We ran r2SCAN on Sc3Ni (space group #71) and found that its free-carrier plasma frequency is 4.06 eV, its RMS Fermi velocity is 3.44 ×10⁵ m/s, its product of resistivity and mean free path is 11.0 ×10⁻¹⁶ Ω m², its lowest Drude plasma frequency is 3.77 eV, its maximum Drude plasma frequency is 4.54 eV and its ρλ product along the best axis is 9.64 ×10⁻¹⁶ Ω m².

When MoSi2-type Au2Al is calculated with r2SCAN, the free-carrier plasma frequency is 7.64 eV, the RMS Fermi velocity is 12.9 ×10⁵ m/s, the product of resistivity and mean free path is 11.1 ×10⁻¹⁶ Ω m², the lowest Drude plasma frequency is 6.57 eV, the maximum Drude plasma frequency is 8.11 eV and the ρλ product along the best axis is 10.0 ×10⁻¹⁶ Ω m².

We ran r2SCAN on VCoIrAl (space group #216) and found that its free-carrier plasma frequency is 1.66 eV, its RMS Fermi velocity is 2.44 ×10⁵ m/s, its product of resistivity and mean free path is 55.6 ×10⁻¹⁶ Ω m² and its current spin polarization is 100 %.

When Ca3MgN2 (space group #12) is calculated with r2SCAN+rVV10, the free-carrier plasma frequency is 2.45 eV, the RMS Fermi velocity is 4.46 ×10⁵ m/s, the product of resistivity and mean free path is 37.6 ×10⁻¹⁶ Ω m², the lowest Drude plasma frequency is 0.94 eV, the maximum Drude plasma frequency is 3.40 eV and the ρλ product along the best axis is 19.7 ×10⁻¹⁶ Ω m².

We ran r2SCAN on Hf3Pt3Zn2 (space group #193) and found that its free-carrier plasma frequency is 3.49 eV, its RMS Fermi velocity is 3.76 ×10⁵ m/s, its product of resistivity and mean free path is 16.3 ×10⁻¹⁶ Ω m², its lowest Drude plasma frequency is 3.38 eV, its maximum Drude plasma frequency is 3.71 eV and its ρλ product along the best axis is 14.1 ×10⁻¹⁶ Ω m².

We ran r2SCAN on TaPd2Zn (space group P4/mmm) and found that its free-carrier plasma frequency is 5.92 eV, its RMS Fermi velocity is 6.61 ×10⁵ m/s, its product of resistivity and mean free path is 9.84 ×10⁻¹⁶ Ω m², its lowest Drude plasma frequency is 5.76 eV, its maximum Drude plasma frequency is 6.00 eV and its ρλ product along the best axis is 9.24 ×10⁻¹⁶ Ω m².

When Ba3Au2Zn4 (space group #12) is calculated with r2SCAN, the free-carrier plasma frequency is 4.25 eV, the RMS Fermi velocity is 5.78 ×10⁵ m/s, the product of resistivity and mean free path is 17.2 ×10⁻¹⁶ Ω m², the lowest Drude plasma frequency is 3.76 eV, the maximum Drude plasma frequency is 4.57 eV and the ρλ product along the best axis is 16.4 ×10⁻¹⁶ Ω m².

When TiNb2Rh9 (space group #123) is calculated with r2SCAN, the free-carrier plasma frequency is 5.42 eV, the RMS Fermi velocity is 5.50 ×10⁵ m/s, the product of resistivity and mean free path is 9.67 ×10⁻¹⁶ Ω m², the lowest Drude plasma frequency is 5.05 eV, the maximum Drude plasma frequency is 5.60 eV and the ρλ product along the best axis is 8.95 ×10⁻¹⁶ Ω m².

We ran r2SCAN on LaIrAuSn2 (space group #129) and found that its free-carrier plasma frequency is 4.53 eV, its RMS Fermi velocity is 6.01 ×10⁵ m/s, its product of resistivity and mean free path is 15.2 ×10⁻¹⁶ Ω m², its lowest Drude plasma frequency is 3.14 eV, its maximum Drude plasma frequency is 5.08 eV and its ρλ product along the best axis is 12.5 ×10⁻¹⁶ Ω m².

We ran r2SCAN on Ag2GaSn (space group P21/m) and found that its free-carrier plasma frequency is 6.47 eV, its RMS Fermi velocity is 10.3 ×10⁵ m/s, its product of resistivity and mean free path is 12.7 ×10⁻¹⁶ Ω m², its lowest Drude plasma frequency is 5.76 eV, its maximum Drude plasma frequency is 6.92 eV and its ρλ product along the best axis is 10.9 ×10⁻¹⁶ Ω m².

We ran r2SCAN on Y2AlSn2 (space group #127) and found that its free-carrier plasma frequency is 3.21 eV, its RMS Fermi velocity is 4.25 ×10⁵ m/s, its product of resistivity and mean free path is 22.1 ×10⁻¹⁶ Ω m², its lowest Drude plasma frequency is 3.18 eV, its maximum Drude plasma frequency is 3.28 eV and its ρλ product along the best axis is 21.9 ×10⁻¹⁶ Ω m².

When BaAl2Si2 (space group I4/mmm) is calculated with r2SCAN, the free-carrier plasma frequency is 6.28 eV, the RMS Fermi velocity is 10.6 ×10⁵ m/s, the product of resistivity and mean free path is 14.7 ×10⁻¹⁶ Ω m², the lowest Drude plasma frequency is 2.00 eV, the maximum Drude plasma frequency is 7.56 eV and the ρλ product along the best axis is 10.4 ×10⁻¹⁶ Ω m².